DFT results

NiV₅Ge₄ (space group Pm, No. 6); PBEsol; mean bond length between the V site and its 11 nearest neighbours 2.620 Å